Computed values

The initial uptake of HfCl4 after the inhibitor (dimethylamino)trimethylsilane (100 Pa; a layer with a one-molecule gap in each cell wherever it stays) on surface pair a-Si3N4 (NH2 at 4.3 nm⁻², NH at 4.3 nm⁻²) versus a-SiO2 (OH at 4.1 nm⁻²) (precursor at 10 Pa) was studied in transition-state theory on r²SCAN+rVV10 (no better than guessing on published processes) (remark: this method missed its lab check on sticking probabilities; first steps on ideal surfaces, not a film's selectivity; one patch of a glass that a learned potential made; the slab has a lower form; this approach missed its lab check on selectivity; uptake on Si3N4 may be too high; uptake on SiO2 may be too high), where its log10 of the uptake rate on Si3N4 over that on SiO2 (150 °C) equals 1.5 and its log10 of the uptake rate on Si3N4 over that on SiO2 (250 °C) equals 2.0.